DFT results

formula; space group; system; theory; remark; WF [eV]
YScNi2Al; Imm2; (001) surface plane, Y termination above Ni2Al; DFT (r2SCAN); -; 2.37
BaNi2P4; I4/mmm; (101) surface plane, a half-occupied layer of Ba termination above NiP; DFT (r2SCAN); -; 2.62
Hf2ZrAl; P4/mmm; (101) surface plane, a half-occupied layer of HfAl termination above HfZr; DFT (r2SCAN); -; 3.93
ordered TiGe0.25Si0.75; P21/m; (100) surface plane, Ti2Si2 termination above GeSi; DFT (r2SCAN); -; 4.05
Tm2Mn3Si5; P4/mnc; (100) surface plane, Mn termination above Mn and Tm; DFT (r2SCAN); -; 3.83
L12-ordered Cu3Ag; -; (100) surface plane, 2 Cu termination above CuAg; DFT (r2SCAN); -; 4.49
Nb2RuB2; P4/mnc; (001) surface, ending in half a plane of Nb over Ru; DFT (r2SCAN); -; 3.33
BaAgP; P63/mmc; (0001) surface, ending in half a plane of Ba over AgP; r2SCAN+rVV10; The ionisation energy lies outside the usual range, so it may be wrong; 1.59
Ir4Ge3Si; Pm; (101) surface, ending in Ge over Ge and 2 Ir; DFT (r2SCAN); -; 4.92
Cu7Ag; Fm-3m; (110) surface, ending in half a plane of Cu over Cu3Ag; DFT (r2SCAN); -; 4.48
LaRh2Si2; I4/mmm; (001) surface, ending in Si over 2 Rh; DFT (r2SCAN); -; 4.69
MnCo3Al2; P-3m1; (0001) surface, ending in half a plane of Co over Al, Co and Al; DFT (r2SCAN); -; 4.47
TmPdGa2; Cmcm; (110) surface plane, Tm termination above Pd; DFT (r2SCAN); -; 3.12
BaIr2P2; I4/mmm; (001) surface plane, a half-occupied layer of Ba termination above P; DFT (r2SCAN); -; 1.64
ordered Hf1.5Ti0.5Sb; Immm; (101) surface plane, a half-occupied layer of Hf termination above Sb; DFT (r2SCAN); -; 4.14
BaPt2Ga2; P21/c; (001) surface plane, a half-occupied layer of Ba termination above Pt; DFT (r2SCAN); -; 2.56